Calculated properties

SOCl2 adsorbed on Si(100)-(2×1), with one H on each dimer atom, coverage 0.85 per nm², intact
functional: r²SCAN+rVV10
remark: at best metastable, as a reacted form is lower in r2SCAN+rVV10
minimum nonbonded S(ads)···H(surf) distance: 2.76 Å
largest S-O bond length change upon adsorption: 0.005 Å
largest S-Cl bond length change upon adsorption: 0.003 Å

thiophene adsorbed on TiN(111), with a full layer of NH in the places of the next N, undissociated, 1.08 molecules/nm²
functional: r²SCAN+rVV10
remark: an idealized termination
minimum nonbonded S(ads)···H(surf) distance: 2.76 Å